DFT results

Formula	Space group	Method	Crystallographic density D_x [g/cc]	Signed distance to the hull of all other phases (positive above) [meV per atom]	E_coh per atom [eV per atom]	Density of states at the Fermi level [per eV per atom]
BiNiSe	P2_13	r²SCAN+rVV10	9.69	-1	3.64	0.456